{"compound": "titanium monosilicide", "space_group": "Cmmm", "system": "(100)-oriented surface, 10.9 Å film", "method": "r2SCAN meta-GGA", "E_vac − EF [eV]": 3.91}
{"compound": "MnP-type PdSi", "space_group": "Pnma", "system": "(010) surface, 3.5 Å film", "method": "GGA-PBEsol", "E_vac − EF [eV]": 4.67}
{"compound": "VWN₂", "space_group": "P6̄m2", "system": "(112̄0)-oriented surface, 8.5 Å film", "method": "GGA-PBE", "E_vac − EF [eV]": 4.50}
{"compound": "indium metal", "space_group": "R3̄m", "system": "(101̄1)-oriented surface, 8.6 Å film", "method": "r2SCAN meta-GGA", "E_vac − EF [eV]": 3.97, "expt.": "In (tetragonal, I4/mmm): work function 4.12 eV"}
{"compound": "Ta₂PdS₆", "space_group": "C2/m", "system": "2D slab, 2 layers", "method": "GGA-PBE", "E_vac − EF [eV]": 5.45}
{"compound": "MnP-type nickel monogermanide", "system": "(010)-oriented surface, 3.4 Å film", "method": "r2SCAN meta-GGA", "E_vac − EF [eV]": 5.03}
{"compound": "TiTaC2", "space_group": "R-3m", "system": "(11-20) surface, 7.7 Å film", "method": "GGA-PBEsol", "E_vac − EF [eV]": 4.00}
{"compound": "lanthanum metal", "system": "(0001) slab, about 12 Å thick, with Sm for the outermost La", "method": "GGA-PBEsol", "E_vac − EF [eV]": 2.97}